Calculated properties

Task: estimate the rVV10 result for a germanium-for-tin substitution (site 1 of 4) in Mg₃Sn₅O₈ (space group P4mm) (on 1 of 10 sublattice sites).
Answer: theoretical widest gap near the Fermi level 1.393 eV and theoretical gap between filled and empty levels 1.393 eV

Task: estimate the HSE result for a neutral Ir vacancy in Ca2IrAgC (space group P4/mmm) (30-atom cell).
Answer: density of states within about 0.4 eV of the Fermi level 0.278 states/eV per atom

Task: estimate the GW (G0W0 from r2SCAN) result for a lead-for-magnesium substitution in bridgmanite (magnesium metasilicate) (space group Pnma) (on 1 of 8 sublattice sites).
Answer: theoretical widest gap near the Fermi level 6.541 eV and theoretical gap between filled and empty levels 6.541 eV
As measured, undoped MgSiO3 (enstatite, Pbca) has a band gap of 8.8 eV (300 K, normal-incidence specular reflectance).

Q: What does MACE-MPA-0 (machine-learned potential) give for ZnGa2SnN4 (space group Pmm2)?
A: The volume is 13 Å³ per atom.

Q: What does HSE give for the (11-20) facet of ordered ZrSb₀.₅P₀.₅ (space group P6₃/mmc) (9.5 Å slab)?
A: The density of states within about 0.2 eV of the Fermi level is 0.327 states/eV per atom.

Q: What does HSE give for the (100) facet of ordered GaP₀.₂Sb₀.₈ (space group Imm2) (8.5 Å slab)?
A: The surface energy is 0.5 J/m².

Task: estimate the r²SCAN result for a zinc-for-nickel substitution in Ti₃Ni (space group Pm-3n) (on 1 of 8 sublattice sites).
Answer: substitution energy 0.1 eV

Task: estimate the PET-OMAD-S (machine-learned potential) result for a lead-for-germanium substitution (site 2 of 2) in Ag₄CdGe₂S₇ (space group Cc) (on 1 of 4 sublattice sites).
Answer: substitution energy 1.1 eV

Task: estimate the HSEsol result for Sc5SiSe4 (space group I4/m).
Answer: theoretical band gap 0.0 eV

Task: estimate the DSH result for a cadmium-for-indium substitution (site 1 of 2) in ZnIn₂GeO₆ (space group R3) (on 1 of 8 sublattice sites).
Answer: net spin moment of the cell 1 μB

Task: estimate the r²SCAN result for Rb substituting for Ba in BaCaAu2 (space group P4/mmm) (1 in 8).
Answer: lattice constant a 3.826 Å, lattice constant c 7.517 Å, mean distance from the doped site to its 14 nearest neighbours 3.657 Å and change in volume per atom 0.447 %

Task: estimate the PET-OMat-S (machine-learned potential) result for a selenium-for-tellurium substitution (site 2 of 5) in ordered PtS₀.₇₅Te₁.₂₅ (space group P3m1) (on 1 of 20 sublattice sites) (remark: doubtful: it includes the strain energy of another functional's geometry).
Answer: substitution energy 0.0 eV

Q: What does HSE give for a neutral lanthanum vacancy in La₄Te₇ (space group Cmm2) (supercell size: 33 atoms, chemical potential limit: La-rich) (remark: doubtful: it includes the strain energy of another functional's geometry)?
A: The defect formation energy is 5.2 eV.

Q: What does AM05 give for a mercury-for-gold substitution in Hf₄Pt₃Au (space group Pm) (on 1 of 4 sublattice sites) (remark: doubtful: it includes the strain energy of another functional's geometry)?
A: The substitution energy is 0.6 eV.

Task: estimate the HSE result for the (100) facet of HfZr₂Ga₂ (space group P4/mbm) (7.2 Å slab).
Answer: work function 3.9 eV

Q: What does r²SCAN give for a neutral Ge vacancy in Sc3ZnAl3Ge2 (space group P31m) (27-atom cell)?
A: The mean outward shift of the defect site's first shell of neighbours is -0.033 Å and the largest shift of a host atom is 0.068 Å.